crystal  symmetry  system  method  remark  result
Ge  Fd-3m, no. 227  uniaxial deformation normal to the (100) planes, Poisson effect suppressed  r2SCAN  -  E<sub>strain</sub> at tensile strain ε = 18% 233.2 meV atom⁻¹; E<sub>strain</sub> at tensile strain ε = 21% 302.5 meV atom⁻¹; E<sub>strain</sub> at tensile strain ε = 24% 375.8 meV atom⁻¹; E<sub>strain</sub> at tensile strain ε = 27% 452.6 meV atom⁻¹; E<sub>strain</sub> at tensile strain ε = 30% 531.1 meV atom⁻¹; E<sub>strain</sub> at tensile strain ε = 33% 609.7 meV atom⁻¹
Ta  Im-3m, no. 229  under uniaxial tension along [100], all other stress components relaxed  r2SCAN  -  E<sub>strain</sub> at tensile strain ε = 1% 0.8 meV atom⁻¹; E<sub>strain</sub> at tensile strain ε = 2.5% 4.7 meV atom⁻¹; E<sub>strain</sub> at tensile strain ε = 5% 18.8 meV atom⁻¹; E<sub>strain</sub> at tensile strain ε = 7.5% 40.4 meV atom⁻¹; E<sub>strain</sub> at tensile strain ε = 10% 67.1 meV atom⁻¹; E<sub>strain</sub> at tensile strain ε = 12.5% 98.1 meV atom⁻¹
TiN  Fm-3m  in biaxial tension in (110), equal strains in the plane, free along its normal  r2SCAN  run without spin, though a magnetic state lies lower at the highest stress; past the first instability in r2SCAN  stored elastic energy when biaxially strained by 22% 1151.2 meV atom⁻¹; stored elastic energy when biaxially strained by 24% 1315.0 meV atom⁻¹; stored elastic energy when biaxially strained by 26% 1479.1 meV atom⁻¹; stored elastic energy when biaxially strained by 28% 1641.6 meV atom⁻¹
gallium arsenide GaAs  F-43m, no. 216  under uniaxial tension along [221], all other stress components relaxed  r2SCAN  -  E<sub>strain</sub> at tensile strain ε = 1% 0.9 meV atom⁻¹; E<sub>strain</sub> at tensile strain ε = 2.5% 5.7 meV atom⁻¹; E<sub>strain</sub> at tensile strain ε = 5% 21.6 meV atom⁻¹; E<sub>strain</sub> at tensile strain ε = 7.5% 46.4 meV atom⁻¹; E<sub>strain</sub> at tensile strain ε = 10% 78.5 meV atom⁻¹; E<sub>strain</sub> at tensile strain ε = 12.5% 116.1 meV atom⁻¹
aluminum oxide Al<sub>2</sub>O<sub>3</sub>  R-3c, no. 167  corundum lattice, stretched along [2-1-13] with full lateral and shear relaxation  r2SCAN  -  E<sub>strain</sub> at tensile strain ε = 1% 1.1 meV atom⁻¹; E<sub>strain</sub> at tensile strain ε = 2.5% 6.8 meV atom⁻¹; E<sub>strain</sub> at tensile strain ε = 5% 25.9 meV atom⁻¹; E<sub>strain</sub> at tensile strain ε = 7.5% 54.6 meV atom⁻¹; E<sub>strain</sub> at tensile strain ε = 8.8% 71.2 meV atom⁻¹; E<sub>strain</sub> at tensile strain ε = 10% 88.4 meV atom⁻¹
aluminum nitride AlN  P6<sub>3</sub>mc, no. 186  wurtzite, uniaxial compression along [10-10], all other stress components relaxed  r2SCAN  -  deformation energy (0.8% compressive strain) 0.7 meV atom⁻¹; deformation energy (2% compressive strain) 4.6 meV atom⁻¹; deformation energy (4% compressive strain) 18.4 meV atom⁻¹; deformation energy (6% compressive strain) 41.3 meV atom⁻¹; deformation energy (8% compressive strain) 72.7 meV atom⁻¹; deformation energy (10% compressive strain) 111.9 meV atom⁻¹
Mo  Im-3m, no. 229  under uniaxial compression along [111], all other stress components relaxed  r2SCAN  -  deformation energy (0.8% compressive strain) 0.9 meV atom⁻¹; deformation energy (2% compressive strain) 5.7 meV atom⁻¹; deformation energy (4% compressive strain) 24.9 meV atom⁻¹; deformation energy (6% compressive strain) 60.6 meV atom⁻¹; deformation energy (8% compressive strain) 116.1 meV atom⁻¹; deformation energy (10% compressive strain) 195.4 meV atom⁻¹
InP  F-43m  ordered alloy with Sc on 1 of 8 In sites, neutral In7ScP8 cell of symmetry F-43m, in tension along [111], other stresses relaxed  r2SCAN  -  E<sub>strain</sub> at tensile strain ε = 1% 0.8 meV atom⁻¹; E<sub>strain</sub> at tensile strain ε = 2.5% 4.9 meV atom⁻¹; E<sub>strain</sub> at tensile strain ε = 5% 19.5 meV atom⁻¹; E<sub>strain</sub> at tensile strain ε = 7.5% 43.3 meV atom⁻¹; E<sub>strain</sub> at tensile strain ε = 10% 75.4 meV atom⁻¹; E<sub>strain</sub> at tensile strain ε = 12.5% 114.3 meV atom⁻¹
Si  Fd-3m  ordered alloy with Mg on 1 of 16 Si sites, neutral Si15Mg cell of symmetry F-43m, in shear on (111) along [11-2], other stresses relaxed  r2SCAN  -  elastic strain energy per atom at a shear strain of 21% 85.6 meV atom⁻¹; elastic strain energy per atom at a shear strain of 24.5% 111.7 meV atom⁻¹; elastic strain energy per atom at a shear strain of 28% 140.0 meV atom⁻¹; elastic strain energy per atom at a shear strain of 31.5% 168.6 meV atom⁻¹; elastic strain energy per atom at a shear strain of 35% 196.6 meV atom⁻¹; elastic strain energy per atom at a shear strain of 38.5% 224.6 meV atom⁻¹
Ir  Fm-3m  in hydrostatic tension  r2SCAN  past the first instability in r2SCAN  strain energy at 8% mean linear strain 704.2 meV atom⁻¹; strain energy at 10% mean linear strain 1019.0 meV atom⁻¹; strain energy at 12% mean linear strain 1360.5 meV atom⁻¹; strain energy at 14% mean linear strain 1719.1 meV atom⁻¹; strain energy at 16% mean linear strain 2086.7 meV atom⁻¹; strain energy at 18% mean linear strain 2457.4 meV atom⁻¹
C  Fd-3m, no. 227  sheared along [-1-12] on (111), cell otherwise free to relax  r2SCAN  -  elastic strain energy per atom at a shear strain of 21% 431.8 meV atom⁻¹; elastic strain energy per atom at a shear strain of 24.5% 585.2 meV atom⁻¹; elastic strain energy per atom at a shear strain of 26.2% 667.5 meV atom⁻¹; elastic strain energy per atom at a shear strain of 27.1% 710.1 meV atom⁻¹; elastic strain energy per atom at a shear strain of 27.6% 732.0 meV atom⁻¹
calcium fluoride CaF<sub>2</sub>  Fm-3m, no. 225  CaF2 prototype, tensile axis ∥ [110], all other σ<sub>ij</sub> = 0  r2SCAN  past the first instability in r2SCAN  E<sub>strain</sub> at tensile strain ε = 27.5% 194.0 meV atom⁻¹; E<sub>strain</sub> at tensile strain ε = 30% 218.4 meV atom⁻¹; E<sub>strain</sub> at tensile strain ε = 32.5% 242.4 meV atom⁻¹
BAs  F-43m, no. 216  sheared along [11-2] on (111), cell otherwise free to relax  r2SCAN  -  elastic strain energy per atom at a shear strain of 1.4% 1.0 meV atom⁻¹; elastic strain energy per atom at a shear strain of 3.5% 6.3 meV atom⁻¹; elastic strain energy per atom at a shear strain of 7% 24.4 meV atom⁻¹; elastic strain energy per atom at a shear strain of 10.5% 53.1 meV atom⁻¹; elastic strain energy per atom at a shear strain of 14% 90.9 meV atom⁻¹; elastic strain energy per atom at a shear strain of 17.5% 136.0 meV atom⁻¹
Ti  P6<sub>3</sub>/mmc, no. 194  sheared along [-12-10] on (10-10), cell otherwise free to relax  r2SCAN  in r2SCAN the structure is unstable, or nearly so, even before it's strained  elastic strain energy per atom at a shear strain of 12.2% 34.6 meV atom⁻¹; elastic strain energy per atom at a shear strain of 14% 41.3 meV atom⁻¹
SiO2  P3121  α-quartz structure, in biaxial tension in (11-20), equal strains in the plane, free along its normal  r2SCAN  past the peak, where the crystal may have given way; past the first instability in r2SCAN  stored elastic energy when biaxially strained by 27% 972.2 meV atom⁻¹
Ga2O3  C2/m  β-gallia-type structure, axes b < c < a, β = 104°, in uniaxial strain normal to (100), lateral lattice held  r2SCAN  -  E<sub>strain</sub> at tensile strain ε = 1.2% 1.0 meV atom⁻¹; E<sub>strain</sub> at tensile strain ε = 3% 6.4 meV atom⁻¹; E<sub>strain</sub> at tensile strain ε = 6% 24.5 meV atom⁻¹; E<sub>strain</sub> at tensile strain ε = 7.5% 37.1 meV atom⁻¹
tungsten silicide WSi<sub>2</sub>  I4/mmm, no. 139  C11b, triaxial tension, σ<sub>1</sub> = σ<sub>2</sub> = σ<sub>3</sub>  r2SCAN  -  strain energy at 0.8% mean linear strain 5.5 meV atom⁻¹; strain energy at 2% mean linear strain 32.8 meV atom⁻¹; strain energy at 4% mean linear strain 122.8 meV atom⁻¹; strain energy at 6% mean linear strain 258.4 meV atom⁻¹; strain energy at 8% mean linear strain 429.6 meV atom⁻¹
cobalt silicide CoSi<sub>2</sub>  Fm-3m, no. 225  fluorite structure, equibiaxial tensile strain in the (111) plane, relaxed along the plane normal  r2SCAN  -  stored elastic energy when biaxially strained by 0.8% 1.7 meV atom⁻¹; stored elastic energy when biaxially strained by 2% 10.9 meV atom⁻¹; stored elastic energy when biaxially strained by 4% 43.1 meV atom⁻¹
Ru  P6<sub>3</sub>/mmc, no. 194  sheared along [1-100] on (0001), cell otherwise free to relax  r2SCAN  -  elastic strain energy per atom at a shear strain of 17.5% 178.1 meV atom⁻¹
hafnium oxide HfO<sub>2</sub>  P2<sub>1</sub>/c, no. 14  monoclinic baddeleyite, a < b < c, β = 100°, under negative hydrostatic pressure  r2SCAN  past the peak, where the crystal may have given way  strain energy at 3.2% mean linear strain 64.2 meV atom⁻¹
Ni-Al compound NiAl  Pm-3m, no. 221  uniaxial deformation normal to the (100) planes, Poisson effect suppressed  r2SCAN  run without spin, though a magnetic state lies lower at the highest stress; past the first instability in r2SCAN  E<sub>strain</sub> at tensile strain ε = 39% 625.0 meV atom⁻¹; E<sub>strain</sub> at tensile strain ε = 42% 696.9 meV atom⁻¹; E<sub>strain</sub> at tensile strain ε = 45% 770.7 meV atom⁻¹; E<sub>strain</sub> at tensile strain ε = 48% 845.9 meV atom⁻¹; E<sub>strain</sub> at tensile strain ε = 51% 922.4 meV atom⁻¹; E<sub>strain</sub> at tensile strain ε = 54% 999.9 meV atom⁻¹
Au  Fm-3m, no. 225  sheared along [-1-12] on (111), cell otherwise free to relax  r2SCAN  -  elastic strain energy per atom at a shear strain of 1.4% 0.1 meV atom⁻¹; elastic strain energy per atom at a shear strain of 3.5% 0.9 meV atom⁻¹; elastic strain energy per atom at a shear strain of 7% 4.1 meV atom⁻¹
gallium nitride GaN  P6<sub>3</sub>mc, no. 186  hexagonal wurtzite, stretched by the same strain along both axes in (11-20), thickness unconstrained  r2SCAN  -  stored elastic energy when biaxially strained by 0.8% 1.7 meV atom⁻¹; stored elastic energy when biaxially strained by 2% 11.1 meV atom⁻¹; stored elastic energy when biaxially strained by 4% 44.2 meV atom⁻¹; stored elastic energy when biaxially strained by 6% 96.9 meV atom⁻¹; stored elastic energy when biaxially strained by 8% 167.4 meV atom⁻¹; stored elastic energy when biaxially strained by 10% 252.5 meV atom⁻¹
aluminum arsenide AlAs  F-43m, no. 216  sheared along [11-2] on (111), cell otherwise free to relax  r2SCAN  -  elastic strain energy per atom at a shear strain of 42% 283.4 meV atom⁻¹; elastic strain energy per atom at a shear strain of 45.5% 318.2 meV atom⁻¹; elastic strain energy per atom at a shear strain of 49% 351.7 meV atom⁻¹
W  Im-3m, no. 229  under uniaxial tension along [210], all other stress components relaxed  r2SCAN  -  E<sub>strain</sub> at tensile strain ε = 15% 316.9 meV atom⁻¹
ZnO  P63mc  wurtzite structure, in tension along [0001], other stresses relaxed  r2SCAN  -  E<sub>strain</sub> at tensile strain ε = 15% 140.0 meV atom⁻¹; E<sub>strain</sub> at tensile strain ε = 16.6% 170.0 meV atom⁻¹; E<sub>strain</sub> at tensile strain ε = 17.5% 187.5 meV atom⁻¹; E<sub>strain</sub> at tensile strain ε = 18.1% 199.2 meV atom⁻¹; E<sub>strain</sub> at tensile strain ε = 18.8% 210.1 meV atom⁻¹; E<sub>strain</sub> at tensile strain ε = 20% 216.3 meV atom⁻¹
indium antimonide InSb  F-43m, no. 216  under uniaxial tension along [111], all other stress components relaxed  r2SCAN  -  E<sub>strain</sub> at tensile strain ε = 1% 0.8 meV atom⁻¹; E<sub>strain</sub> at tensile strain ε = 2.5% 4.9 meV atom⁻¹; E<sub>strain</sub> at tensile strain ε = 5% 19.2 meV atom⁻¹; E<sub>strain</sub> at tensile strain ε = 7.5% 42.0 meV atom⁻¹; E<sub>strain</sub> at tensile strain ε = 10% 72.3 meV atom⁻¹; E<sub>strain</sub> at tensile strain ε = 12.5% 108.5 meV atom⁻¹
Si<sub>3</sub>N<sub>4</sub>  P6<sub>3</sub>/m, no. 176  structure type β-Si<sub>3</sub>N<sub>4</sub>, shear loading on (01-10) parallel to [2-1-10], other σ<sub>ij</sub> = 0  r2SCAN  -  elastic strain energy per atom at a shear strain of 19.2% 146.7 meV atom⁻¹; elastic strain energy per atom at a shear strain of 20.1% 159.4 meV atom⁻¹
Nb  Im-3m, no. 229  sheared along [-1-11] on (123), cell otherwise free to relax  r2SCAN  the structure may change to another form before the highest stress  elastic strain energy per atom at a shear strain of 2.4% 0.5 meV atom⁻¹; elastic strain energy per atom at a shear strain of 3.5% 0.7 meV atom⁻¹; elastic strain energy per atom at a shear strain of 5.2% 2.0 meV atom⁻¹; elastic strain energy per atom at a shear strain of 7% 4.7 meV atom⁻¹; elastic strain energy per atom at a shear strain of 10.5% 14.7 meV atom⁻¹; elastic strain energy per atom at a shear strain of 14% 31.3 meV atom⁻¹
lithium niobium oxide LiNbO<sub>3</sub>  R3c, no. 161  LiNbO<sub>3</sub>-type crystal, [0001] tensile test, cell otherwise free to relax  r2SCAN  -  E<sub>strain</sub> at tensile strain ε = 1% 0.6 meV atom⁻¹; E<sub>strain</sub> at tensile strain ε = 2.5% 4.1 meV atom⁻¹; E<sub>strain</sub> at tensile strain ε = 5% 16.2 meV atom⁻¹; E<sub>strain</sub> at tensile strain ε = 7.5% 35.5 meV atom⁻¹; E<sub>strain</sub> at tensile strain ε = 10% 61.4 meV atom⁻¹
SiC  F-43m, no. 216  under uniaxial tension along [111], all other stress components relaxed  r2SCAN  -  E<sub>strain</sub> at tensile strain ε = 1% 1.8 meV atom⁻¹; E<sub>strain</sub> at tensile strain ε = 2.5% 11.0 meV atom⁻¹; E<sub>strain</sub> at tensile strain ε = 5% 42.1 meV atom⁻¹; E<sub>strain</sub> at tensile strain ε = 7.5% 90.4 meV atom⁻¹; E<sub>strain</sub> at tensile strain ε = 10% 152.2 meV atom⁻¹; E<sub>strain</sub> at tensile strain ε = 12.5% 223.6 meV atom⁻¹
tungsten carbide WC  P-6m2, no. 187  WC structure, sheared on the (0001) plane in the [1-100] direction, all other stresses zero  r2SCAN  -  elastic strain energy per atom at a shear strain of 15.6% 220.0 meV atom⁻¹; elastic strain energy per atom at a shear strain of 17.5% 263.8 meV atom⁻¹; elastic strain energy per atom at a shear strain of 21% 337.2 meV atom⁻¹